rev-vdW-DF2 predicts that solid Gd(C13H32N3Si2)(hmds)2 (C13H32N3Si2 has SMILES CC(C)N=C([N-]C(C)C)N([Si](C)(C)C)[Si](C)(C)C) (molecular crystal, space group P21/c, Z = 4 in the primitive cell, hypothetical structure based on the Ce analogue) (remark: this method missed its lab check on differences between like compounds; this functional's sublimation energies depend on the pseudopotentials) has a ΔE_sub (static, no vibrations) of 164.1 kJ mol⁻¹, a ΔH_sub(298 K) estimated as ΔE_static − 2RT of 159.1 kJ mol⁻¹, an energy cost of breaking up the lattice into free molecules without geometry relaxation of 180.1 kJ mol⁻¹ and an energy change on relaxing an isolated molecule from its crystal geometry of -16.0 kJ mol⁻¹.
PBE0-D4//rev-vdW-DF2 predicts that solid W(iPr-amd)(C3H7N)Cl3 (C3H7N has SMILES CC(C)[N-2]) (P21/c molecular crystal, primitive cell of 8 formula units, disorder represented by an ordered model) (remark: the same calculation in rev-vdW-DF2 missed its lab check on differences between like compounds) has a ΔE_sub (static, no vibrations) of 115.0 kJ mol⁻¹, a ΔH_sub(298 K) estimated as ΔE_static − 2RT of 110.0 kJ mol⁻¹ and a static sublimation energy (D4 dispersion term only) of 107.9 kJ mol⁻¹.
r2SCAN+rVV10//rev-vdW-DF2 predicts that La(iPr-guan)3(s) (molecular crystal, space group C2/c, Z = 4 in the primitive cell, hypothetical structure based on the Nd analogue) (remark: the same calculation in rev-vdW-DF2 missed its lab check on differences between like compounds) has a ΔE_sub (static, no vibrations) of 162.7 kJ mol⁻¹ and a ΔH_sub(298 K) estimated as ΔE_static − 2RT of 157.8 kJ mol⁻¹.
rev-vdW-DF2 predicts that solid B3S3Br3 (SMILES BrB1SB(Br)SB(Br)S1) (molecular crystal, space group P21/c, Z = 4 in the primitive cell) (remark: this method missed its lab check on differences between like compounds; this functional's sublimation energies depend on the pseudopotentials) has a ΔE_sub (static, no vibrations) of 96.5 kJ mol⁻¹, a solid-to-gas enthalpy change at 298 K of 91.9 kJ mol⁻¹, an energy cost of breaking up the lattice into free molecules without geometry relaxation of 96.7 kJ mol⁻¹ and an energy change on relaxing an isolated molecule from its crystal geometry of -0.2 kJ mol⁻¹.
rev-vdW-DF2 gives solid Ru(C10H18N2P)(C5Me5) (C10H18N2P has SMILES CC(C)(C)c1n[n-]c(C(C)(C)C)p1) (molecular crystal, space group C2/c, Z = 4 in the primitive cell) (remark: this method missed its lab check on differences between like compounds; this functional's sublimation energies depend on the pseudopotentials) a ΔE_sub (static, no vibrations) of 127.8 kJ mol⁻¹, a ΔH_sub(298 K) estimated as ΔE_static − 2RT of 122.8 kJ mol⁻¹, an energy cost of breaking up the lattice into free molecules without geometry relaxation of 131.0 kJ mol⁻¹ and an energy change on relaxing an isolated molecule from its crystal geometry of -3.3 kJ mol⁻¹.
r2SCAN-D4//rev-vdW-DF2 gives solid Cr(C8H12BN)(CO)3 (C8H12BN has SMILES C1=CB2CCCCN2C=C1) (molecular crystal, space group P21/c, Z = 4 in the primitive cell) (remark: the same calculation in rev-vdW-DF2 missed its lab check on differences between like compounds) a ΔE_sub (static, no vibrations) of 112.1 kJ mol⁻¹, a solid-to-gas enthalpy change at 298 K of 106.3 kJ mol⁻¹ and a static sublimation energy (D4 dispersion term only) of 61.2 kJ mol⁻¹.
rev-vdW-DF2 predicts that solid Fe(C9H10BN6)2 (C9H10BN6 has SMILES c1cnn([BH-](n2cccn2)n2cccn2)c1) (molecular crystal, space group P42/ncm, Z = 4 in the primitive cell) (remark: this method missed its lab check on differences between like compounds; this functional's sublimation energies depend on the pseudopotentials) has a ΔE_sub (static, no vibrations) of 140.1 kJ mol⁻¹, a solid-to-gas enthalpy change at 298 K of 136.2 kJ mol⁻¹, an energy cost of breaking up the lattice into free molecules without geometry relaxation of 142.0 kJ mol⁻¹ and an energy change on relaxing an isolated molecule from its crystal geometry of -1.9 kJ mol⁻¹.
r2SCAN+rVV10//rev-vdW-DF2 predicts that the sublimation 1/4 Tl4(OtBu)4(s) → TlC4H9O(g) (molecular crystal, space group P-43n, Z = 8 in the primitive cell) (remark: the same calculation in rev-vdW-DF2 missed its lab check on differences between like compounds) has a ΔE_sub (static, no vibrations) of 152.2 kJ mol⁻¹ and a ΔH_sub(298 K) estimated as ΔE_static − 2RT of 147.2 kJ mol⁻¹.
r2SCAN-D4//rev-vdW-DF2 gives the sublimation 1/3 Ag3(C5HF6N2)3(s) → AgC5F6HN2(g) (C5HF6N2 has SMILES FC(F)(F)c1cc(C(F)(F)F)[n-]n1) (P-1 molecular crystal, primitive cell of 2 formula units, disorder represented by an ordered model) (remark: the same calculation in rev-vdW-DF2 missed its lab check on differences between like compounds) a ΔE_sub (static, no vibrations) of 268.5 kJ mol⁻¹ and a solid-to-gas enthalpy change at 298 K of 260.8 kJ mol⁻¹.
r2SCAN+rVV10//rev-vdW-DF2 gives solid Os(C12H13)(C5Me5) (C12H13 has SMILES CC1(C)C=CC=C2C=CC=C[C-]21) (molecular crystal, space group P21/c, 4 formula units per primitive cell, hypothetical packing copied from the Ru analogue) (remark: the same calculation in rev-vdW-DF2 missed its lab check on differences between like compounds) a ΔE_sub (static, no vibrations) of 121.2 kJ mol⁻¹ and a ΔH_sub(298 K) estimated as ΔE_static − 2RT of 116.2 kJ mol⁻¹.
rev-vdW-DF2 predicts that solid Sm(diglyme)(hfac)3 (P21/c molecular crystal, primitive cell of 4 formula units, disorder represented by an ordered model) (remark: this method missed its lab check on differences between like compounds; this functional's sublimation energies depend on the pseudopotentials) has a ΔE_sub (static, no vibrations) of 156.4 kJ mol⁻¹, a ΔH_sub(298 K) estimated as ΔE_static − 2RT of 151.4 kJ mol⁻¹, an energy cost of breaking up the lattice into free molecules without geometry relaxation of 176.2 kJ mol⁻¹ and an energy change on relaxing an isolated molecule from its crystal geometry of -19.8 kJ mol⁻¹.
r2SCAN+rVV10//rev-vdW-DF2 predicts that solid Ni(thd)2(C7H18N2) (C7H18N2 has SMILES CN(C)CCCN(C)C) (molecular crystal, space group P21/c, 4 formula units per primitive cell, an ordered model of a disordered crystal) (remark: the same calculation in rev-vdW-DF2 missed its lab check on differences between like compounds) has a ΔE_sub (static, no vibrations) of 155.4 kJ mol⁻¹ and a ΔH_sub(298 K) estimated as ΔE_static − 2RT of 150.5 kJ mol⁻¹.
rev-vdW-DF2 predicts that solid Dy(C12H26N5)(C5H5)2 (C12H26N5 has SMILES CC(C)N=C(N=C(N(C)C)N(C)C)[N-]C(C)C) (molecular crystal, space group P-1, Z = 2 in the primitive cell) (remark: this method missed its lab check on differences between like compounds; this functional's sublimation energies depend on the pseudopotentials) has a ΔE_sub (static, no vibrations) of 149.8 kJ mol⁻¹, a ΔH_sub(298 K) estimated as ΔE_static − 2RT of 144.8 kJ mol⁻¹, an energy cost of breaking up the lattice into free molecules without geometry relaxation of 163.9 kJ mol⁻¹ and an energy change on relaxing an isolated molecule from its crystal geometry of -14.1 kJ mol⁻¹.
r2SCAN+rVV10//rev-vdW-DF2 predicts that solid Fe(C9H14P)(C5H5) (C9H14P has SMILES CC(C)(C)[PH+]=C1C=CC=C1) (molecular lattice, space group P212121, primitive-cell Z = 4) (remark: the same calculation in rev-vdW-DF2 missed its lab check on differences between like compounds) has a ΔE_sub (static, no vibrations) of 111.3 kJ mol⁻¹ and a solid-to-gas enthalpy change at 298 K of 106.2 kJ mol⁻¹.
r2SCAN+rVV10//rev-vdW-DF2 predicts that solid Gd(bipy)(hfac)3 (molecular crystal, P-1, Z = 4 per primitive cell, hypothetical packing taken from the Tb analogue, ordered model of a disordered structure) (remark: the same calculation in rev-vdW-DF2 missed its lab check on differences between like compounds) has a ΔE_sub (static, no vibrations) of 198.1 kJ mol⁻¹ and a ΔH_sub(298 K) estimated as ΔE_static − 2RT of 193.1 kJ mol⁻¹.
r2SCAN-D4//rev-vdW-DF2 gives solid Mg(C6H8B)2 (C6H8B has SMILES CB1C=C[CH-]C=C1) (molecular crystal, space group P21/c, Z = 2 in the primitive cell) (remark: the same calculation in rev-vdW-DF2 missed its lab check on differences between like compounds) a ΔE_sub (static, no vibrations) of 86.0 kJ mol⁻¹, a solid-to-gas enthalpy change at 298 K of 80.2 kJ mol⁻¹ and a static sublimation energy (D4 dispersion term only) of 52.2 kJ mol⁻¹.